First-principles data

Task: estimate the LAK with a full core hole on r2SCAN geometries result for an O atom (neighbours Zn at 1.87 Å (which has 4 O), Ga at 1.90 Å (5 O), In at 2.12 Å (6 O)) in melt-quenched amorphous InGaZnO4 (quench rate 3 K/ps) (defect-free, melt-quenched sample 3, broadened by 1 eV, energy scale aligned to the experimental peak of ZnO) (remark: not checked against measurements; a learned potential made the glass).
Answer: peak absorption cross section at the oxygen K edge (1st peak out of 4) 1.04 Mb, O K-edge XAS intensity at the top of peak 2 of 4 (as a cross section) 0.73 Mb, O K-edge XANES peak cross-section (peak 3 of 4) 0.50 Mb and maximum cross-section of the 4th of 4 peaks in the O K-edge absorption spectrum 0.50 Mb

Task: estimate the r2SCAN with a full core hole result for an O atom (of a hydroxyl; neighbours Ga at 1.92 Å (which has 4 O), Zn at 2.09 Å (4 O), Zn at 2.14 Å (4 O); H at 1.004 Å; 1.0 Å from the defect) at interstitial H (charge +1; as a hydroxyl; nearest metals Ga at 2.5 Å, Zn at 2.5 Å, Zn at 2.5 Å, Zn at 2.6 Å and Zn at 2.9 Å) in a-In–Ga–Zn–O with cation ratio In:Ga:Zn = 1:1:4 (broadening = 1 eV, energy calibrated to expt. ZnO peak) (remark: not checked against measurements; a learned potential made the glass).
Answer: peak absorption cross section at the oxygen K edge (1st peak out of 2) 1.44 Mb and O K-edge XAS intensity at the top of peak 2 of 2 (as a cross section) 1.43 Mb

Q: What does r2SCAN with half a core hole give for an O atom (neighbours Ga at 1.80 Å (which has 4 O), Ga at 1.89 Å (6 O), Ga at 2.14 Å (6 O)) in amorphous Ga2O3 (defect-free, quenched sample 4, 1 eV broadening, energy scale calibrated to ZnO's measured peak) (remark: not checked against measurements; a learned potential made the glass)?
A: The peak absorption cross section at the oxygen K edge (1st peak out of 3) is 1.19 Mb, the O K-edge XAS intensity at the top of peak 2 of 3 (as a cross section) is 1.22 Mb and the O K-edge XANES peak cross-section (peak 3 of 3) is 0.70 Mb.

Task: estimate the LAK with a full core hole on r2SCAN geometries result for an O atom (neighbours Zn at 1.92 Å (which has 4 O), In at 2.12 Å (5 O), In at 2.14 Å (6 O), In at 2.56 Å (6 O)) in amorphous In-Ga-Zn oxide (In:Ga:Zn = 2:1:1) (defect-free, quenched sample 2, 1 eV broadening, energy scale calibrated to ZnO's measured peak) (remark: not checked against measurements; a learned potential made the glass).
Answer: peak absorption cross section at the oxygen K edge (1st peak out of 3) 0.83 Mb, O K-edge XAS intensity at the top of peak 2 of 3 (as a cross section) 0.77 Mb and O K-edge XANES peak cross-section (peak 3 of 3) 0.65 Mb

Task: estimate the r2SCAN with a full core hole result for an O atom (neighbours Zn at 1.97 Å (which has 4 O), Zn at 2.08 Å (4 O), In at 2.11 Å (5 O)) in a-In–Ga–Zn–O with cation ratio In:Ga:Zn = 1:3:6 (defect-free, melt-quenched sample 3, broadened by 1 eV, energy scale aligned to the experimental peak of ZnO) (remark: not checked against measurements; a learned potential made the glass).
Answer: peak absorption cross section at the oxygen K edge (1st peak out of 4) 1.05 Mb, O K-edge XAS intensity at the top of peak 2 of 4 (as a cross section) 0.60 Mb, O K-edge XANES peak cross-section (peak 3 of 4) 0.55 Mb and maximum cross-section of the 4th of 4 peaks in the O K-edge absorption spectrum 0.54 Mb

Q: What does r2SCAN with a full core hole give for an O atom (neighbours In at 2.07 Å (which has 5 O), In at 2.11 Å (5 O), In at 2.12 Å (5 O)) in a-In–Ga–Zn–O with cation ratio In:Ga:Zn = 3:1:1 (defect-free, melt-quenched sample 2, broadened by 1 eV, energy scale aligned to the experimental peak of ZnO) (remark: not checked against measurements; a learned potential made the glass)?
A: The peak absorption cross section at the oxygen K edge (1st peak out of 3) is 1.03 Mb, the O K-edge XAS intensity at the top of peak 2 of 3 (as a cross section) is 0.54 Mb and the O K-edge XANES peak cross-section (peak 3 of 3) is 0.79 Mb.

Task: estimate the r2SCAN with a full core hole result for an O atom (neighbours In at 2.17 Å (which has 6 O), In at 2.18 Å (5 O), In at 2.33 Å (7 O), In at 2.59 Å (6 O)) in a-In–Ga–Zn–O with cation ratio In:Ga:Zn = 10:1:1 (defect-free, melt-quenched sample 2, broadened by 1 eV, energy scale aligned to the experimental peak of ZnO) (remark: not checked against measurements; a learned potential made the glass).
Answer: peak absorption cross section at the oxygen K edge (1st peak out of 3) 1.20 Mb, O K-edge XAS intensity at the top of peak 2 of 3 (as a cross section) 0.75 Mb and O K-edge XANES peak cross-section (peak 3 of 3) 0.52 Mb

Q: What does LAK with a full core hole on r2SCAN geometries give for an O atom (neighbours Ga at 1.82 Å (which has 4 O), In at 2.08 Å (5 O), In at 2.13 Å (5 O)) in a-In-Ga-O (cation ratio In:Ga = 3:1) (defect-free, melt-quenched sample 3, broadened by 1 eV, energy scale aligned to the experimental peak of ZnO) (remark: not checked against measurements; a learned potential made the glass)?
A: The peak absorption cross section at the oxygen K edge (1st peak out of 2) is 0.91 Mb and the O K-edge XAS intensity at the top of peak 2 of 2 (as a cross section) is 0.72 Mb.

Q: What does r2SCAN with a full core hole give for an O atom (neighbours Zn at 1.93 Å (which has 4 O), Zn at 1.98 Å (4 O), Zn at 2.05 Å (4 O), In at 2.22 Å (6 O); 2.14 Å from the defect) at an O vacancy (charge +2; the missing O was bonded to 3 In and 1 Zn; nearest metals Zn at 1.7 Å, In at 2.6 Å, In at 2.7 Å, In at 2.8 Å and Zn at 3.2 Å) in a-In-Zn-O (cation ratio In:Zn = 1:3) (broadening = 1 eV, energy calibrated to expt. ZnO peak) (remark: not checked against measurements; a learned potential made the glass; includes a lasting rearrangement of the glass)?
A: The peak absorption cross section at the oxygen K edge (1st peak out of 2) is 0.94 Mb and the O K-edge XAS intensity at the top of peak 2 of 2 (as a cross section) is 0.56 Mb.

Q: What does r2SCAN with a full core hole give for an O atom (neighbours Ga at 1.82 Å (which has 4 O), Zn at 2.01 Å (5 O), In at 2.10 Å (6 O)) in a-In–Ga–Zn–O with cation ratio In:Ga:Zn = 1:2:1 (defect-free, melt-quenched sample 3, broadened by 1 eV, energy scale aligned to the experimental peak of ZnO) (remark: not checked against measurements; a learned potential made the glass)?
A: The peak absorption cross section at the oxygen K edge (1st peak out of 3) is 0.85 Mb, the O K-edge XAS intensity at the top of peak 2 of 3 (as a cross section) is 0.87 Mb and the O K-edge XANES peak cross-section (peak 3 of 3) is 0.81 Mb.

Task: estimate the LAK with a full core hole on r2SCAN geometries result for an O atom (neighbours Ga at 1.88 Å (which has 5 O), Zn at 1.93 Å (4 O), In at 2.11 Å (6 O)) in a-In–Ga–Zn–O with cation ratio In:Ga:Zn = 4:2:3 (defect-free, melt-quenched sample 3, broadened by 1 eV, energy scale aligned to the experimental peak of ZnO) (remark: not checked against measurements; a learned potential made the glass).
Answer: peak absorption cross section at the oxygen K edge (1st peak out of 4) 0.84 Mb, O K-edge XAS intensity at the top of peak 2 of 4 (as a cross section) 0.61 Mb, O K-edge XANES peak cross-section (peak 3 of 4) 0.70 Mb and maximum cross-section of the 4th of 4 peaks in the O K-edge absorption spectrum 0.56 Mb

Task: estimate the r2SCAN with half a core hole result for an O atom (of a hydroxyl; neighbours Ga at 1.86 Å (which has 4 O), Ga at 1.92 Å (6 O); H at 0.996 Å; 1.0 Å from the defect) at interstitial H (charge +1; as a hydroxyl; nearest metals Ga at 2.3 Å, Ga at 2.4 Å, Ga at 2.6 Å, Zn at 2.7 Å and In at 2.7 Å) in amorphous In-Ga-Zn oxide (In:Ga:Zn = 2:2:1) (1 eV broadening, energy scale calibrated to ZnO's measured peak) (remark: not checked against measurements; a learned potential made the glass).
Answer: peak absorption cross section at the oxygen K edge (1st peak out of 2) 0.98 Mb and O K-edge XAS intensity at the top of peak 2 of 2 (as a cross section) 1.55 Mb

Task: estimate the r2SCAN with half a core hole result for an O atom (neighbours Ga at 1.78 Å (which has 3 O), Zn at 1.96 Å (4 O), Zn at 2.02 Å (4 O); 3.41 Å from the defect) at an O vacancy (charge +2; the missing O was bonded to 1 In, 1 Ga and 2 Zn; nearest metals Zn at 2.4 Å, In at 2.5 Å, Zn at 2.7 Å, Zn at 2.9 Å and Ga at 3.0 Å) in amorphous In-Ga-Zn oxide (In:Ga:Zn = 1:1:2) (1 eV broadening, energy scale calibrated to ZnO's measured peak) (remark: not checked against measurements; a learned potential made the glass; includes a lasting rearrangement of the glass).
Answer: peak absorption cross section at the oxygen K edge (1st peak out of 3) 0.83 Mb, O K-edge XAS intensity at the top of peak 2 of 3 (as a cross section) 0.89 Mb and O K-edge XANES peak cross-section (peak 3 of 3) 0.96 Mb

Q: What does LAK with a full core hole on r2SCAN geometries give for an O atom (neighbours Zn at 1.96 Å (which has 5 O), In at 2.05 Å (5 O), In at 2.07 Å (5 O)) in a-In–Ga–Zn–O with cation ratio In:Ga:Zn = 3:1:2 (defect-free, melt-quenched sample 4, broadened by 1 eV, energy scale aligned to the experimental peak of ZnO) (remark: not checked against measurements; a learned potential made the glass)?
A: The peak absorption cross section at the oxygen K edge (1st peak out of 4) is 0.62 Mb, the O K-edge XAS intensity at the top of peak 2 of 4 (as a cross section) is 0.83 Mb, the O K-edge XANES peak cross-section (peak 3 of 4) is 0.62 Mb and the maximum cross-section of the 4th of 4 peaks in the O K-edge absorption spectrum is 0.43 Mb.

Q: What does r2SCAN with a full core hole give for an O atom (neighbours Zn at 1.99 Å (which has 4 O), Zn at 2.05 Å (4 O), In at 2.12 Å (5 O), In at 2.20 Å (6 O)) in a-In–Ga–Zn–O with cation ratio In:Ga:Zn = 5:1:6 (defect-free, melt-quenched sample 1, broadened by 1 eV, energy scale aligned to the experimental peak of ZnO) (remark: not checked against measurements; a learned potential made the glass)?
A: The peak absorption cross section at the oxygen K edge (1st peak out of 2) is 1.19 Mb and the O K-edge XAS intensity at the top of peak 2 of 2 (as a cross section) is 0.76 Mb.

Q: What does LAK with a full core hole on r2SCAN geometries give for an O atom (neighbours In at 2.11 Å (which has 5 O), In at 2.18 Å (6 O), In at 2.18 Å (6 O), In at 2.46 Å (6 O)) in a-In–Ga–Zn–O with cation ratio In:Ga:Zn = 2:1:2 (defect-free, melt-quenched sample 2, broadened by 1 eV, energy scale aligned to the experimental peak of ZnO) (remark: not checked against measurements; a learned potential made the glass)?
A: The peak absorption cross section at the oxygen K edge (1st peak out of 3) is 1.25 Mb, the O K-edge XAS intensity at the top of peak 2 of 3 (as a cross section) is 0.78 Mb and the O K-edge XANES peak cross-section (peak 3 of 3) is 0.57 Mb.

Q: What does r2SCAN with half a core hole give for an O atom (neighbours In at 2.05 Å (which has 5 O), In at 2.07 Å (5 O), In at 2.14 Å (4 O); 2.44 Å from the defect) at an O vacancy (charge 0; the missing O was bonded to 4 In; nearest metals In at 1.6 Å, In at 2.0 Å, In at 2.2 Å, In at 2.6 Å and Ga at 3.7 Å) in a-In–Ga–Zn–O with cation ratio In:Ga:Zn = 4:1:1 (broadening = 1 eV, energy calibrated to expt. ZnO peak) (remark: not checked against measurements; a learned potential made the glass; it may ionize in a larger cell)?
A: The peak absorption cross section at the oxygen K edge (1st peak out of 5) is 1.11 Mb, the O K-edge XAS intensity at the top of peak 2 of 5 (as a cross section) is 0.88 Mb, the O K-edge XANES peak cross-section (peak 3 of 5) is 0.67 Mb, the maximum cross-section of the 4th of 5 peaks in the O K-edge absorption spectrum is 0.59 Mb and the maximum cross-section of the 5th of 5 peaks in the O K-edge absorption spectrum is 0.42 Mb.

Q: What does r2SCAN with half a core hole give for an O atom (of a hydroxyl; neighbours In at 2.14 Å (which has 5 O), In at 2.25 Å (6 O); H at 0.989 Å; 0.99 Å from the defect) at interstitial H (charge +1; as a hydroxyl; nearest metals In at 2.7 Å, In at 2.7 Å, In at 2.8 Å, In at 3.1 Å and In at 3.3 Å) in amorphous In2O3 (a-In2O3) (broadening = 1 eV, energy calibrated to expt. ZnO peak) (remark: not checked against measurements; a learned potential made the glass; includes a lasting rearrangement of the glass)?
A: The peak absorption cross section at the oxygen K edge (1st peak out of 3) is 0.72 Mb, the O K-edge XAS intensity at the top of peak 2 of 3 (as a cross section) is 1.07 Mb and the O K-edge XANES peak cross-section (peak 3 of 3) is 1.16 Mb.

Task: estimate the LAK with a full core hole on r2SCAN geometries result for an O atom (neighbours Ga at 1.84 Å (which has 5 O), Ga at 1.85 Å (4 O), In at 2.21 Å (5 O)) in a-In–Ga–Zn–O with cation ratio In:Ga:Zn = 1:3:2 (defect-free, quenched sample 2, rearranged to a lower-energy structure, broadened by 1 eV, energy axis aligned to the experimental ZnO peak) (remark: not checked against measurements; a learned potential made the glass).
Answer: peak absorption cross section at the oxygen K edge (1st peak out of 4) 1.03 Mb, O K-edge XAS intensity at the top of peak 2 of 4 (as a cross section) 0.84 Mb, O K-edge XANES peak cross-section (peak 3 of 4) 0.60 Mb and maximum cross-section of the 4th of 4 peaks in the O K-edge absorption spectrum 0.42 Mb

Q: What does r2SCAN with a full core hole give for an O atom (neighbours Zn at 2.07 Å (which has 5 O), Zn at 2.09 Å (4 O), In at 2.12 Å (6 O), In at 2.18 Å (6 O)) in amorphous In-Zn oxide (In:Zn = 1:1) (defect-free, quenched sample 4, 1 eV broadening, energy scale calibrated to ZnO's measured peak) (remark: not checked against measurements; a learned potential made the glass)?
A: The peak absorption cross section at the oxygen K edge (1st peak out of 4) is 0.99 Mb, the O K-edge XAS intensity at the top of peak 2 of 4 (as a cross section) is 0.99 Mb, the O K-edge XANES peak cross-section (peak 3 of 4) is 0.61 Mb and the maximum cross-section of the 4th of 4 peaks in the O K-edge absorption spectrum is 0.53 Mb.